| crystal | symmetry | functional | theoretical energy gap [eV] |
|---|---|---|---|
| Sn4As | I4/mmm | PBE | 0.00 |